{"compound": "the reaction CH2C(C)C* → CH2CC* + C* on Ru(0001)", "method": "rev-vdW-DF2", "remark": "this method missed its lab check", "activation barrier from the adsorbed reactant [eV]": 0.50}
{"compound": "C6* ring-to-chain transformation on the (110) surface of molybdenum", "system": "chain-C6: a chain of bare carbon atoms, ring-C6: a ring of bare carbon atoms", "method": "rev-vdW-DF2", "remark": "this method missed its lab check; the saddle has no imaginary mode on a rigid slab; the barrier may be too low, as DFT didn't follow the whole path", "activation barrier from the adsorbed reactant [eV]": 0.75}
{"compound": "breakup of surface-bound CCHCHCHC into adsorbed CHCHCHC and a C adatom on the (111) face of rhodium already carrying 6.0 oxygen atoms per square nanometer", "system": "A = 1.01 nm²", "method": "RPBE//rev-vdW-DF2", "activation barrier from the adsorbed reactant [eV]": 2.16, "reverse activation barrier from the separately adsorbed products [eV]": 0.87, "energy of the transition state less that on the clean surface, both relative to the gas [eV]": 1.18}
{"compound": "dissociation of an adsorbed C6 chain into CCCC* and C2* on the Ir(211) surface", "system": "chain-C6: a chain of bare carbon atoms", "method": "rev-vdW-DF2", "remark": "this method missed its lab check", "activation barrier from the adsorbed reactant [eV]": 1.25}